First-principles data

We ran r2SCAN+rVV10 on the reaction Ru(C6H6)(chd) → C12H13Ru* + H* (by C-H scission; Ru(C6H6)(chd) = (benzene)(1,3-cyclohexadiene)ruthenium) on amorphous MoO3 with 4.1 OH/nm² (model of the native oxide on Mo) (1.46 nm² supercell) (remark: not checked against measurements; one patch of a glass that a learned potential made) and found that its reaction energy (from the separated reactants to the adsorbed products) is -1.16 eV.
We ran RPBE//r2SCAN+rVV10 on the reaction SiH2Cl* + H* → SiH2* + HCl(g) (elimination from an adsorbed fragment; the group's Cl leaves with the other site's H, and its Si atom bonds to that site) at two neighbouring atoms of a step's edge (C-SiH2Cl and C-H) on otherwise H-terminated 4H-SiC(0001) with bilayer steps (2.62 nm² surface cell) (remark: not checked against measurements; the reference surface relaxed to a lower form) and found that its reaction energy (to the separated products) is 2.61 eV, its reaction energy (to the adsorbed products, before desorption) is 2.69 eV and its desorption energy of the gaseous product is -0.08 eV.
When the reaction C5H13O3Si* + H* → C5H14O3Si at a full inhibitor layer of trimethoxy(propyl)silane (bound by Si(nPr)(OMe)3 + H* → SiC5H13O2* + CH4O; 1.6 per nm²) on a-Ta2O5 with an OH site density of 4.7 sites/nm² (1.27 nm² supercell) is calculated with ωB97M-V//r2SCAN+rVV10 (remark: r2SCAN+rVV10 missed its lab check on layers' densities and losses; one patch of a glass that a learned potential made; other bonds change too; the slab has a lower form), the reaction energy (to the adsorbed products) is 0.51 eV, the reaction energy (to the separated products) is 2.52 eV and the desorption energy of the gaseous product is 2.02 eV.
When the reaction MoCl5 → MoCl4* + Cl* at a full inhibitor layer of butylphosphonic acid (bound by BuPO3H2 + OH* → PC4H10O3* + H2O; 3.4 per nm²), less one molecule per cell, on a-TiO2 with an OH site density of 4.1 sites/nm² (1.46 nm² supercell) is calculated with r2SCAN+rVV10 (remark: not checked against measurements; one patch of a glass that a learned potential made; the reference layer relaxed to a lower form), the reaction energy (from the separated reactants to the adsorbed products) is -0.76 eV.
When the reaction O-H* + HfCp2Cl2 → O-Hf(C5H5)Cl2* + CpH (HfCp2Cl2 = dichlorobis(cyclopentadienyl)hafnium) at a full inhibitor layer of butanethiol (bound by BuSH + OH* → C4H9S* + H2O; 3.3 per nm²), less one molecule per cell, on a-HfO2 with an OH site density of 6.7 sites/nm² (1.19 nm² supercell) is calculated with HSE06-D3(BJ)//r2SCAN+rVV10 (remark: not checked against measurements; one patch of a glass that a learned potential made), the reaction energy (from the separated reactants to the adsorbed products) is -1.23 eV and the reaction energy (from the separated reactants to the separated products) is -0.87 eV.
We ran optB88-vdW//rev-vdW-DF2 on the surface dissociation step CH3NCH2* + * → CH2NCH2* + H* on Ni/Si-terminated NiSi(111) (remark: not checked against measurements) and found that its reaction energy (each species adsorbed separately) is -0.10 eV.
We ran rev-vdW-DF2 on splitting of chemisorbed HCN into adsorbed CH and a nitrogen adatom on Si-terminated NbSi2(10-12) (remark: not checked against measurements; the surface itself rearranges) and found that its reaction energy (each species adsorbed separately) is -0.70 eV.
When splitting of chemisorbed CH3CH2CH2 into adsorbed CH3CH2CH and a hydrogen adatom on Al-terminated Al3Ta(110) is calculated with r2SCAN+rVV10//rev-vdW-DF2 (remark: not checked against measurements), the reaction energy (each species adsorbed separately) is 0.64 eV.
When the reaction Mo(CH3NCH2)(N(CH3)2)3* → Mo(N(CH3)2)3* + CH3NCH2* on Mo(321) is calculated with RPBE//rev-vdW-DF2 (remark: this method puts whole depositions too far uphill), the reaction energy (each species adsorbed separately) is -1.38 eV.
We ran r2SCAN+rVV10 on the reaction MoO2Cl2 → MoO2Cl* + Cl* at a full inhibitor layer of 3-hexyne (bound by hexyne → C6H9* + ½ H2; 3.4 per nm²) on bare W(110) surface (1.48 nm² supercell) (remark: not checked against measurements) and found that its reaction energy (from the separated reactants to the adsorbed products) is -1.90 eV.
We ran r2SCAN+rVV10//rev-vdW-DF2 on the reaction Ru(dmbd)* → Ru* + dmbd* on Ru(10-11) (dmbd: 2,3-dimethylbutadiene) (remark: this method puts whole depositions too far uphill) and found that its reaction energy (each species adsorbed separately) is -0.20 eV.
We ran r2SCAN+rVV10 on the reaction HfCp(NMe2)3 → C11H22HfN3* + H* (by C-H scission; HfCp(NMe2)3 = (cyclopentadienyl)tris(dimethylamido)hafnium) at a full inhibitor layer of iodoethane (bound by EtI → C2H5* + I*; 2.7 per nm²) on bare Cu(111) surface (1.48 nm² supercell) (remark: not checked against measurements; a product has no bond to the surface, and might desorb; the inhibitors move aside, over an unknown barrier) and found that its reaction energy (from the separated reactants to the adsorbed products) is -0.05 eV.
We ran RPBE//rev-vdW-DF2 on the reaction Rh(C2H5)(PF3)2* → Rh(PF3)2* + C2H5* on Al/Rh-terminated RhAl(110) (remark: this method puts whole depositions too far uphill) and found that its reaction energy (each species adsorbed separately) is -0.58 eV.
We ran r2SCAN+rVV10 on the reaction Si-N + H2S → Si-SH + H-N of one molecule with one Si-N bond in amorphous silicon nitride with 20 at.% incorporated H (SiN:H, simulated as Si44N62H26) (lowest value found among bonds of this type) (remark: this method missed its lab check on reaction energies; the glass is a bond-switching model; includes a lasting rearrangement of the glass) and found that its reaction energy (from the free gas and the empty glass, negative if favourable) is -1.08 eV.
When the reaction HfCp(NMe2)3 → Hf(NMe2)3* + C5H5* (HfCp(NMe2)3 = (cyclopentadienyl)tris(dimethylamido)hafnium) on bare Co(0001) surface (0.84 nm² supercell) is calculated with rev-vdW-DF2//r2SCAN+rVV10 (remark: not checked against measurements), the reaction energy (from the separated reactants to the adsorbed products, with the surface annealed) is -2.47 eV.
When AlCl2F* -> AlCl2* + F* on γ-TiAl(110) with Al termination is calculated with optB88-vdW//rev-vdW-DF2 (remark: this method puts whole depositions too far uphill), the reaction energy (each species adsorbed separately) is 0.41 eV.